r2SCAN+D3(BJ) run on C10H6Br2AgCl4N2 (space group P-1), at 1 GPa finished: unit cell dimension a = 6.245 Å, lattice constant b = 7.512 Å, c = 8.513 Å, density = 2.648 g cm⁻³, mean distance to the closest neighbouring atom = 1.411 Å, first-shell ⟨d⟩ at the Cl site = 1.719 Å
LDA run on epsilon-molybdic oxide, +3% [100]/[010] shear strain (remark: doubtful) finished: average electron effective mass = 1.06 m0
HSE06 run on orthorhombic CrMnO₂F₂ (space group No. 65) (remark: doubtful: it includes the strain energy of another functional's geometry) finished: heat of formation = -2.4 eV atom⁻¹
r2SCAN+D3(BJ) run on C8H18As2O4 (space group C2/m), at 4 GPa finished: average electron effective mass = 2.66 m0
LDA run on triclinic NaC₉H₇O₇ (space group No. 2), -1.5% uniaxial deformation along [001] (remark: doubtful) finished: hole eff. mass (directional harmonic avg.) = 2.796 m0
HSE06 run on tetragonal Pb₆CdTe₇ (space group No. 139) finished: calculated E_g (direct) = 1.267 eV
MACE-MPA-0 (machine-learned potential) run on orthorhombic ScGe₃ (space group No. 63) finished: heat of formation = -0.4 eV atom⁻¹
SCAN run on RuNiCu (space group Imm2) finished: V/N = 12 Å³ per atom
WC run on L12 FePd3 (space group Pm-3m), at 7.5 GPa finished: net magnetization = 1.1 Bohr magnetons per atom; vs lab value: FePd3 (Cu3Au type (L1_2), Pm-3m) at ambient pressure: saturation moment per atom 0.975 μB
PET-OMat-S (machine-learned potential) run on V5Ru4Ni (space group P4/mmm) finished: G_Hill = 64.55 GPa, E_Hill = 176.6 GPa, single-crystal elastic constant C11 = 267.5 GPa, single-crystal elastic constant C12 = 214.1 GPa, single-crystal elastic constant C13 = 183.5 GPa, single-crystal elastic constant C33 = 309.8 GPa
r²SCAN run on cubic In₂Ge₂S₇ (space group No. 227), at 4 GPa finished: V/N = 20 Å³ per atom
SCAN+rVV10 run on tetragonal ordered Ba₁.₅Ca₀.₅Ag₂SeTeF₂ (space group No. 107), (001) biaxial strain, ε = +0.8% finished: V/N = 22 Å³ per atom
PBEsol run on triclinic In₅SnAsP₂Te (space group No. 1) finished: heat of formation = -0.1 eV atom⁻¹
PBEsol run on Co2CuIn4 (space group C2/m), on the lattice of Co2CuAl4 finished: density of electronic states g(E) within roughly 0.2 eV on either side of the Fermi level = 0.627 states/eV per atom, spin polarization P close to the Fermi level = -35.20 %, maximum spin magnetic moment on a single atom = 0.596 μB
r2SCAN+D3(BJ) run on monoclinic Sb₂STe₂ (space group No. 10), -2% uniaxial deformation along [010] finished: V/N = 30 Å³ per atom
r²SCAN run on Cd5Hg2Te7 (space group R3m), +3% biaxial strain in the (0001) plane finished: unit cell dimension a = 4.784 Å, c = 77.63 Å, density = 6.011 g cm⁻³, mean distance to the closest neighbouring atom = 2.852 Å, shortest center-to-vertex distance in the Cd coordination polyhedron = 2.845 Å, longest Cd–neighbour distance in the first coordination sphere = 2.889 Å